amorphous InGaZnO4 of low density (4.75 g/cm³), Ga atom (bonded to 4 O at 1.79 to 1.89 Å), defect-free, quenched sample 6; DFT-r2SCAN (remark: such values missed their lab check; a learned potential made the glass); quadrupole coupling C_Q of ⁷¹Ga: -25.1 MHz; field-gradient asymmetry η: 0.56
amorphous HfO2 with 6.7×10¹⁴ OH/cm², reaction O-H* + HfCp2Me2 → O-Hf(C5H5)Me2* + CpH (HfCp2Me2 = bis(cyclopentadienyl)dimethylhafnium) at a full inhibitor layer of acetylacetone (enol) (bound by Hacac + OH* → C5H7O2* + H2O; 3.3 per nm²), lateral cell area 1.19 nm², under 10 Pa of gas; transition-state theory on ωB97M-V//r2SCAN+rVV10 (remark: not checked against measurements; from a constrained structure, not a true saddle; one patch of a glass that a learned potential made; with estimated vibrations); log10 of the rate constant of the reaction from the adsorbed state in s⁻¹ (250 °C): -30.0
amorphous SiO2 with a surface OH concentration of 4.1 × 10¹⁴ cm⁻², etch step (*O)Si(OH)3 + H2O(g) → *OH + Si(OH)4(g) (H2O breaking the last Si-O back bond, with a neighbouring group of the surface as the proton's relay; once the site has reacted with 2 H2O), Si site, reactant r(Si-O) = 1.62, 1.63, 1.63, 1.63 Å, rupture of the 1.63 Å bond, A_cell = 1.45 nm²; HSE06-D3(BJ)//r2SCAN+rVV10 (remark: one patch of a glass that a learned potential made; one site of one small amorphous model; the surface is metastable, as it has a lower form); calculated gap of the thin slab with its surface states (before the step): 7.37 eV; highest occupied level of the slab (before the step, relative to vacuum): -8.79 eV; lowest unoccupied level of the slab (before the step, relative to vacuum): -1.41 eV; calculated gap of the thin slab with its surface states (after the step, with any gaseous product gone): 7.35 eV; highest occupied level of the slab (after the step, with any gaseous product gone, relative to vacuum): -8.91 eV; lowest unoccupied level of the slab (after the step, with any gaseous product gone, relative to vacuum): -1.56 eV
CH2NH* dissociation into CH2* and NH* on Ru(10-11); optB88-vdW//rev-vdW-DF2 (remark: the same calculation in rev-vdW-DF2 missed its lab check); activation barrier from the adsorbed reactant: 1.17 eV; energy of the transition state relative to the gas-phase reactant: -1.14 eV
N2 on a (2×1)-O overlayer at threefold hollows on Mo(110), θ_O = 1/2 ML, not dissociated, surface concentration 0.89E14 cm-2; r2SCAN+rVV10; shortest bond from adsorbate N to surface Mo: 2.15 Å; largest change in N-N bond length on adsorption: 0.014 Å
ZrI4 adsorbed on bare Cu(111), coverage 1.14 per nm², intact; r2SCAN+rVV10 (remark: this method missed its lab check); adsorption energy (negative if bound): -3.08 eV
ZrCp(NMe2)3 adsorbed on β-Si3N4(0001) with 6.0 F and 6.0 NH per nm², coverage 0.67 per nm², intact; RPBE-D3//r2SCAN+rVV10 (remark: not checked against measurements); adsorption energy (negative if bound): -0.65 eV